Simulation summary

α-AlF3(01-12) at its fivefold-coordinated site, reaction AlBr3* → Al vacancy + AlBr3(g) at a top Al atom (originally bonded to 5 F), 1.92 nm² cell | rev-vdW-DF2//r²SCAN+rVV10 (remark: not checked against measurements; a state may be metastable) | desorption energy of the etch product 2.32 eV
interstitial H in a stack of amorphous ZrO2 between TiN(001) electrodes, 1.8 Å from the electrode's outer plane at interface 1, 8.6×10¹³ per cm² | PBEsol (remark: one site in one model) | number of Bader electrons that the electrode gains from the defect 0.22 | Bader charge of the H atom -0.56 e
α-quartz GeO2 in P3121, H_{i}, charge 0, spin 1/2, about C1 symmetry, nucleus: O with 1 H at 0.98 Å and 1 Ge at 1.78 Å, 2.24 Å from the atom with the most spin | r²SCAN on HSE06 geometries (remark: this charge is never the stable one; in a test radical the isotropic part was over 25% off the all-electron value) | isotropic ¹⁷O hyperfine coupling a -219 MHz | axial ¹⁷O hyperfine coupling b (A∥ = a + 2b) -12.4 MHz
gas-phase reaction Se(NMe2)2 → SeH(NMe2) + MeN=CH2 | ωB97M(2)//PBE0-D3(BJ) (remark: not checked against measurements) | reaction enthalpy at 298 K 56.7 kJ/mol